Relaxed structures from a DFT study of the W adatom on Si-terminated C11b WSi2(101)

They can include metastable forms and reference structures, such as a clean host or a free molecule. Learned potentials proposed many of the starting structures, and made any amorphous part.

A slab (Si56W25), relaxed in r2SCAN with the first 32 atoms held:
81
Lattice="6.4228 -8.4386 0 6.4228 8.4386 0 0 0 24" pbc="T T F"
Si 3.211 -2.356 6.5
Si 6.423 -2.356 6.5
Si 9.634 -2.356 6.5
Si 1.606 1.864 6.5
Si 4.817 1.864 6.5
Si 8.028 1.864 6.5
Si 11.24 1.864 6.5
Si 6.423 6.083 6.5
Si 6.423 -8.411 7.481
Si 4.817 -4.191 7.481
Si 8.028 -4.191 7.481
Si 3.211 0.028 7.481
Si 6.423 0.028 7.481
Si 9.634 0.028 7.481
Si 4.817 4.247 7.481
Si 8.028 4.247 7.481
W 6.423 -5.994 8.475
W 1.606 -1.775 8.475
W 4.817 -1.775 8.475
W 8.028 -1.775 8.475
W 11.24 -1.775 8.475
W 3.211 2.444 8.475
W 6.423 2.444 8.475
W 9.634 2.444 8.475
Si 3.211 -3.578 9.47
Si 6.423 -3.578 9.47
Si 9.634 -3.578 9.47
Si 1.606 0.641 9.47
Si 4.817 0.641 9.47
Si 8.028 0.641 9.47
Si 11.24 0.641 9.47
Si 6.423 4.861 9.47
Si 4.82 -5.39 10.446
Si 8.028 -5.382 10.441
Si 3.217 -1.17 10.438
Si 6.43 -1.175 10.437
Si 9.627 -1.175 10.437
Si 4.814 3.049 10.446
Si 8.028 3.052 10.434
Si 6.417 7.268 10.438
W 4.817 -2.984 11.433
W 8.028 -2.99 11.44
W 6.427 1.237 11.429
W 9.63 1.237 11.429
W 4.817 5.455 11.433
W 8.028 5.461 11.436
W 6.424 -7.2 11.461
W 3.21 1.239 11.461
Si 1.606 -0.567 12.426
Si 4.851 -0.577 12.419
Si 11.206 -0.577 12.419
Si 6.437 3.659 12.435
Si 9.62 3.659 12.435
Si 6.417 -4.774 12.48
Si 8.028 -0.577 12.452
Si 3.217 3.664 12.48
Si 4.854 1.847 13.449
Si 8.028 1.835 13.436
Si 11.203 1.847 13.449
Si 1.606 1.901 13.37
Si 3.185 -2.354 13.472
Si 6.442 -2.399 13.475
Si 9.615 -2.399 13.475
Si 6.449 6.084 13.472
W 6.396 -8.375 14.333
W 4.765 -4.134 14.341
W 3.238 0.064 14.333
W 6.425 0.054 14.346
W 9.632 0.054 14.346
W 4.869 4.305 14.341
W 8.028 -4.194 14.412
W 8.028 4.297 14.365
Si 4.85 -1.726 15.276
Si 8.028 -1.721 15.332
Si 11.207 -1.725 15.276
Si 6.476 2.49 15.313
Si 9.581 2.49 15.313
Si 1.606 -1.666 15.425
Si 6.132 -5.705 15.555
Si 3.502 2.734 15.556
W 1.606 1.302 15.853

A slab (Si56W25), relaxed in r2SCAN with the first 32 atoms held:
81
Lattice="6.4228 -8.4386 0 6.4228 8.4386 0 0 0 24" pbc="T T F"
Si 3.211 -2.356 6.5
Si 6.423 -2.356 6.5
Si 9.634 -2.356 6.5
Si 1.606 1.864 6.5
Si 4.817 1.864 6.5
Si 8.028 1.864 6.5
Si 11.24 1.864 6.5
Si 6.423 6.083 6.5
Si 6.423 -8.411 7.481
Si 4.817 -4.191 7.481
Si 8.028 -4.191 7.481
Si 3.211 0.028 7.481
Si 6.423 0.028 7.481
Si 9.634 0.028 7.481
Si 4.817 4.247 7.481
Si 8.028 4.247 7.481
W 6.423 -5.994 8.475
W 1.606 -1.775 8.475
W 4.817 -1.775 8.475
W 8.028 -1.775 8.475
W 11.24 -1.775 8.475
W 3.211 2.444 8.475
W 6.423 2.444 8.475
W 9.634 2.444 8.475
Si 3.211 -3.578 9.47
Si 6.423 -3.578 9.47
Si 9.634 -3.578 9.47
Si 1.606 0.641 9.47
Si 4.817 0.641 9.47
Si 8.028 0.641 9.47
Si 11.24 0.641 9.47
Si 6.423 4.861 9.47
Si 4.814 -5.391 10.447
Si 8.021 -5.387 10.434
Si 3.214 -1.174 10.437
Si 6.42 -1.169 10.437
Si 9.633 -1.164 10.435
Si 4.821 3.046 10.431
Si 8.036 3.048 10.439
Si 6.424 7.278 10.433
W 6.429 -7.194 11.444
W 4.814 -2.987 11.436
W 8.023 -2.982 11.446
W 3.213 1.248 11.435
W 6.427 1.24 11.439
W 4.818 5.45 11.448
W 9.634 1.235 11.456
W 8.031 5.453 11.453
Si 1.622 -0.556 12.437
Si 4.814 -0.571 12.431
Si 6.447 3.64 12.446
Si 3.186 3.652 12.423
Si 6.415 -4.791 12.464
Si 8.019 -0.549 12.46
Si 11.237 -0.544 12.465
Si 9.636 3.647 12.478
Si 9.626 -2.329 13.33
Si 6.414 6.102 13.322
Si 6.417 -2.393 13.432
Si 4.815 1.853 13.44
Si 3.201 -2.394 13.461
Si 8.056 1.835 13.5
Si 11.236 1.825 13.499
Si 1.615 1.851 13.458
W 3.23 0.07 14.332
W 6.39 0.081 14.343
W 4.82 -4.16 14.361
W 8.083 -4.135 14.395
W 0.022 0.015 14.353
W 9.636 0.015 14.384
W 4.821 4.289 14.355
W 7.997 4.287 14.395
Si 6.449 -5.928 15.291
Si 4.805 -1.734 15.314
Si 3.228 2.448 15.311
Si 6.393 2.474 15.31
Si 9.646 2.487 15.339
Si 1.841 -1.665 15.447
Si 7.759 -1.648 15.373
W 5.87 6.321 15.703
Si 9.862 -2.443 15.775

A slab (Si56W25), relaxed in r2SCAN with the first 32 atoms held:
81
Lattice="6.4228 -8.4386 0 6.4228 8.4386 0 0 0 24" pbc="T T F"
Si 3.211 -2.356 6.5
Si 6.423 -2.356 6.5
Si 9.634 -2.356 6.5
Si 1.606 1.864 6.5
Si 4.817 1.864 6.5
Si 8.028 1.864 6.5
Si 11.24 1.864 6.5
Si 6.423 6.083 6.5
Si 6.423 -8.411 7.481
Si 4.817 -4.191 7.481
Si 8.028 -4.191 7.481
Si 3.211 0.028 7.481
Si 6.423 0.028 7.481
Si 9.634 0.028 7.481
Si 4.817 4.247 7.481
Si 8.028 4.247 7.481
W 6.423 -5.994 8.475
W 1.606 -1.775 8.475
W 4.817 -1.775 8.475
W 8.028 -1.775 8.475
W 11.24 -1.775 8.475
W 3.211 2.444 8.475
W 6.423 2.444 8.475
W 9.634 2.444 8.475
Si 3.211 -3.578 9.47
Si 6.423 -3.578 9.47
Si 9.634 -3.578 9.47
Si 1.606 0.641 9.47
Si 4.817 0.641 9.47
Si 8.028 0.641 9.47
Si 11.24 0.641 9.47
Si 6.423 4.861 9.47
Si 4.813 -5.391 10.444
Si 8.024 -5.39 10.434
Si 3.211 -1.179 10.447
Si 6.419 -1.169 10.441
Si 9.634 -1.162 10.432
Si 4.822 3.049 10.435
Si 8.032 3.048 10.444
Si 6.427 7.27 10.441
W 6.428 -7.206 11.448
W 4.82 -2.984 11.442
W 8.022 -2.979 11.427
W 3.212 1.234 11.442
W 6.418 1.233 11.447
W 9.634 1.239 11.439
W 4.824 5.459 11.427
W 8.025 5.455 11.443
Si 6.418 -4.789 12.438
Si 8.017 -0.557 12.445
Si 11.252 -0.557 12.446
Si 6.426 3.649 12.439
Si 3.212 3.661 12.4
Si 1.599 -0.576 12.453
Si 4.824 -0.574 12.452
Si 9.634 3.648 12.473
Si 9.634 -2.332 13.378
Si 3.212 -2.398 13.477
Si 6.431 -2.381 13.473
Si 1.645 1.841 13.465
Si 4.775 1.842 13.47
Si 8.001 1.841 13.469
Si 11.269 1.841 13.471
Si 6.413 6.057 13.475
W 8.108 -4.185 14.349
W 3.212 0.043 14.347
W 9.634 0.077 14.319
W 6.441 -8.379 14.388
W 4.852 -4.165 14.36
W 6.404 0.06 14.387
W 4.735 4.252 14.353
W 7.995 4.274 14.361
Si 1.623 -1.739 15.323
Si 4.801 -1.739 15.322
Si 8.075 -1.684 15.302
Si 11.191 -1.684 15.305
Si 6.4 2.49 15.349
Si 9.634 2.529 15.29
Si 6.448 -5.949 15.353
W 3.2 2.567 15.593
Si 9.633 -3.507 16.443

A slab (Si56W25), relaxed in r2SCAN with the first 32 atoms held:
81
Lattice="6.4228 -8.4386 0 6.4228 8.4386 0 0 0 24" pbc="T T F"
Si 3.211 -2.356 6.5
Si 6.423 -2.356 6.5
Si 9.634 -2.356 6.5
Si 1.606 1.864 6.5
Si 4.817 1.864 6.5
Si 8.028 1.864 6.5
Si 11.24 1.864 6.5
Si 6.423 6.083 6.5
Si 6.423 -8.411 7.481
Si 4.817 -4.191 7.481
Si 8.028 -4.191 7.481
Si 3.211 0.028 7.481
Si 6.423 0.028 7.481
Si 9.634 0.028 7.481
Si 4.817 4.247 7.481
Si 8.028 4.247 7.481
W 6.423 -5.994 8.475
W 1.606 -1.775 8.475
W 4.817 -1.775 8.475
W 8.028 -1.775 8.475
W 11.24 -1.775 8.475
W 3.211 2.444 8.475
W 6.423 2.444 8.475
W 9.634 2.444 8.475
Si 3.211 -3.578 9.47
Si 6.423 -3.578 9.47
Si 9.634 -3.578 9.47
Si 1.606 0.641 9.47
Si 4.817 0.641 9.47
Si 8.028 0.641 9.47
Si 11.24 0.641 9.47
Si 6.423 4.861 9.47
Si 4.817 -5.383 10.434
Si 8.034 -5.391 10.441
Si 3.216 -1.171 10.448
Si 6.417 -1.172 10.447
Si 9.63 -1.167 10.432
Si 4.814 3.04 10.444
Si 8.028 3.05 10.436
Si 6.431 7.268 10.438
W 6.426 -7.199 11.432
W 4.816 -2.979 11.442
W 8.029 -2.986 11.437
W 6.422 1.234 11.442
W 9.631 1.241 11.423
W 4.82 5.452 11.446
W 8.028 5.456 11.441
W 3.211 1.238 11.455
Si 6.411 -4.779 12.431
Si 8.024 -0.573 12.446
Si 11.252 -0.552 12.402
Si 6.444 3.648 12.426
Si 9.63 3.66 12.447
Si 1.603 -0.571 12.464
Si 4.818 -0.571 12.479
Si 3.196 3.647 12.456
Si 9.659 -2.358 13.397
Si 8.025 1.841 13.438
Si 11.236 1.861 13.406
Si 3.185 -2.376 13.479
Si 6.445 -2.381 13.485
Si 1.605 1.839 13.486
Si 4.817 1.831 13.485
Si 6.383 6.076 13.484
W 4.821 -4.148 14.341
W 9.698 0.04 14.337
W 4.805 4.306 14.343
W 8.037 -4.167 14.373
W 3.192 0.051 14.379
W 6.453 0.057 14.37
W 12.801 0.054 14.364
W 8.003 4.283 14.357
Si 6.353 -5.941 15.259
Si 4.812 -1.715 15.301
Si 6.478 2.477 15.296
Si 9.635 2.533 15.268
Si 1.535 -1.716 15.36
Si 8.152 -1.695 15.363
Si 3.235 2.486 15.375
W 11.143 -1.679 15.557
Si 9.633 -3.582 16.323

A slab (Si56W25), relaxed in r2SCAN with the first 32 atoms held:
81
Lattice="6.4228 -8.4386 0 6.4228 8.4386 0 0 0 24" pbc="T T F"
Si 3.211 -2.356 6.5
Si 6.423 -2.356 6.5
Si 9.634 -2.356 6.5
Si 1.606 1.864 6.5
Si 4.817 1.864 6.5
Si 8.028 1.864 6.5
Si 11.24 1.864 6.5
Si 6.423 6.083 6.5
Si 6.423 -8.411 7.481
Si 4.817 -4.191 7.481
Si 8.028 -4.191 7.481
Si 3.211 0.028 7.481
Si 6.423 0.028 7.481
Si 9.634 0.028 7.481
Si 4.817 4.247 7.481
Si 8.028 4.247 7.481
W 6.423 -5.994 8.475
W 1.606 -1.775 8.475
W 4.817 -1.775 8.475
W 8.028 -1.775 8.475
W 11.24 -1.775 8.475
W 3.211 2.444 8.475
W 6.423 2.444 8.475
W 9.634 2.444 8.475
Si 3.211 -3.578 9.47
Si 6.423 -3.578 9.47
Si 9.634 -3.578 9.47
Si 1.606 0.641 9.47
Si 4.817 0.641 9.47
Si 8.028 0.641 9.47
Si 11.24 0.641 9.47
Si 6.423 4.861 9.47
Si 4.812 -5.39 10.448
Si 8.02 -5.389 10.438
Si 3.214 -1.179 10.444
Si 6.418 -1.172 10.441
Si 9.634 -1.163 10.434
Si 8.034 3.047 10.447
Si 4.822 3.052 10.432
Si 6.423 7.27 10.436
W 6.423 -7.202 11.441
W 8.025 -2.979 11.432
W 3.208 1.233 11.446
W 6.423 1.234 11.437
W 9.636 1.24 11.442
W 4.82 5.461 11.424
W 8.029 5.453 11.442
W 4.817 -2.981 11.456
Si 1.584 -0.572 12.425
Si 8.04 -0.56 12.431
Si 11.244 -0.559 12.447
Si 6.427 3.647 12.447
Si 3.2 3.668 12.402
Si 6.425 -4.79 12.464
Si 4.832 -0.572 12.456
Si 9.633 3.649 12.479
Si 9.638 -2.359 13.406
Si 4.792 1.861 13.397
Si 6.426 6.06 13.438
Si 3.211 -2.388 13.486
Si 6.423 -2.379 13.486
Si 8.007 1.839 13.485
Si 11.266 1.844 13.479
Si 1.645 1.857 13.484
W 3.223 0.087 14.342
W 9.631 0.072 14.34
W 4.753 4.259 14.338
W 6.449 -8.375 14.357
W 4.836 -4.169 14.379
W 8.073 -4.165 14.364
W 6.415 0.053 14.372
W 7.998 4.276 14.37
Si 1.55 -1.743 15.296
Si 8.098 -1.721 15.259
Si 11.239 -1.686 15.269
Si 9.639 2.504 15.301
Si 6.493 -5.935 15.36
Si 4.794 -1.732 15.376
Si 6.299 2.523 15.362
W 3.307 2.54 15.557
Si 4.816 0.635 16.322

A slab (Si56W25), relaxed in r2SCAN with the first 32 atoms held:
81
Lattice="6.4228 -8.4386 0 6.4228 8.4386 0 0 0 24" pbc="T T F"
Si 3.211 -2.356 6.5
Si 6.423 -2.356 6.5
Si 9.634 -2.356 6.5
Si 1.606 1.864 6.5
Si 4.817 1.864 6.5
Si 8.028 1.864 6.5
Si 11.24 1.864 6.5
Si 6.423 6.083 6.5
Si 6.423 -8.411 7.481
Si 4.817 -4.191 7.481
Si 8.028 -4.191 7.481
Si 3.211 0.028 7.481
Si 6.423 0.028 7.481
Si 9.634 0.028 7.481
Si 4.817 4.247 7.481
Si 8.028 4.247 7.481
W 6.423 -5.994 8.475
W 1.606 -1.775 8.475
W 4.817 -1.775 8.475
W 8.028 -1.775 8.475
W 11.24 -1.775 8.475
W 3.211 2.444 8.475
W 6.423 2.444 8.475
W 9.634 2.444 8.475
Si 3.211 -3.578 9.47
Si 6.423 -3.578 9.47
Si 9.634 -3.578 9.47
Si 1.606 0.641 9.47
Si 4.817 0.641 9.47
Si 8.028 0.641 9.47
Si 11.24 0.641 9.47
Si 6.423 4.861 9.47
Si 4.814 -5.394 10.437
Si 8.027 -5.38 10.433
Si 3.207 -1.173 10.431
Si 6.431 -1.168 10.434
Si 9.637 -1.171 10.447
Si 4.819 3.056 10.435
Si 8.032 3.051 10.437
Si 6.415 7.267 10.439
W 4.815 -2.971 11.435
W 8.022 -2.975 11.444
W 3.211 1.23 11.448
W 6.429 1.238 11.447
W 9.637 1.232 11.436
W 8.024 5.459 11.439
W 6.421 -7.205 11.452
W 4.817 5.455 11.456
Si 6.406 -4.776 12.437
Si 1.581 -0.579 12.446
Si 4.842 -0.567 12.423
Si 9.637 3.648 12.431
Si 8.036 -0.571 12.464
Si 11.237 -0.572 12.478
Si 3.214 3.676 12.465
Si 6.433 3.67 12.46
Si 1.614 1.883 13.322
Si 4.826 1.891 13.33
Si 3.213 -2.366 13.44
Si 8.034 1.826 13.432
Si 6.413 -2.369 13.458
Si 9.637 -2.394 13.499
Si 11.25 1.825 13.462
Si 6.395 6.054 13.5
W 4.798 -4.15 14.332
W 8.061 4.301 14.343
W 6.455 -8.371 14.395
W 8.006 -4.205 14.353
W 3.207 0.07 14.355
W 6.368 0.084 14.395
W 9.631 0.06 14.361
W 4.815 4.234 14.384
Si 4.8 -1.772 15.311
Si 1.635 -1.745 15.31
Si 8.002 -1.709 15.291
Si 11.228 -1.732 15.338
Si 9.646 2.486 15.315
Si 6.187 -5.885 15.448
Si 6.692 2.571 15.373
W 2.159 2.101 15.702
Si 4.589 1.776 15.774
